Formula  Symmetry  Method  Result
C20H13ClO3  P-1  r2SCAN + SOC  spin-orbit-induced spin splitting in the valence band 0.00 meV; valence-band linear Rashba/Dresselhaus spin-splitting coefficient 0.00 eV Å; magnitude of the conduction-band spin splitting 0.00 meV; conduction-band spin-splitting coefficient α 0.00 eV Å
sodium silver chloride Na3AgCl4  I4/mmm  r2SCAN + SOC  spin-orbit-induced spin splitting in the valence band 0.00 meV; valence-band linear Rashba/Dresselhaus spin-splitting coefficient 0.00 eV Å; magnitude of the conduction-band spin splitting 0.00 meV; conduction-band spin-splitting coefficient α 0.00 eV Å
C26H26Br2N4O2  P-1  r2SCAN + SOC  spin-orbit-induced spin splitting in the valence band 0.00 meV; valence-band linear Rashba/Dresselhaus spin-splitting coefficient 0.00 eV Å; magnitude of the conduction-band spin splitting 0.00 meV; conduction-band spin-splitting coefficient α 0.00 eV Å
yttrium titanium fluoride YTiF7  P2_1/c  r2SCAN + SOC  spin-orbit-induced spin splitting in the valence band 0.00 meV; valence-band linear Rashba/Dresselhaus spin-splitting coefficient 0.00 eV Å; magnitude of the conduction-band spin splitting 0.00 meV; conduction-band spin-splitting coefficient α 0.00 eV Å
BiMg2O2(AsO4)  Cmcm  r2SCAN + SOC  spin-orbit-induced spin splitting in the valence band 0.00 meV; valence-band linear Rashba/Dresselhaus spin-splitting coefficient 0.00 eV Å; magnitude of the conduction-band spin splitting 0.00 meV; conduction-band spin-splitting coefficient α 0.00 eV Å
Pa(SO4)2Cl  P-3m1  r2SCAN + SOC  spin-orbit-induced spin splitting in the valence band 0.00 meV; valence-band linear Rashba/Dresselhaus spin-splitting coefficient 0.00 eV Å; magnitude of the conduction-band spin splitting 0.00 meV; conduction-band spin-splitting coefficient α 0.00 eV Å
strontium tantalum oxide Sr5Ta4O15  P-3m1  r2SCAN + SOC  spin-orbit-induced spin splitting in the valence band 0.00 meV; valence-band linear Rashba/Dresselhaus spin-splitting coefficient 0.00 eV Å; conduction-band split-off energy 0.35 eV; magnitude of the conduction-band spin splitting 0.00 meV; conduction-band spin-splitting coefficient α 0.00 eV Å
C2HO2Br3  C2/c  r2SCAN + SOC  spin-orbit-induced spin splitting in the valence band 0.00 meV; valence-band linear Rashba/Dresselhaus spin-splitting coefficient 0.00 eV Å; magnitude of the conduction-band spin splitting 0.00 meV; conduction-band spin-splitting coefficient α 0.00 eV Å